RuO₂ in P4₂/mnm by GGA-PBEsol => resistivity of a square wire of width 8 nm at 300 K 56.8 μΩ cm